Calculated properties

We ran r2SCAN on ZrTaVSi6 in No. 3 and found that its mean distance between the vanadium site and the 10 closest atoms is 2.675 angstrom.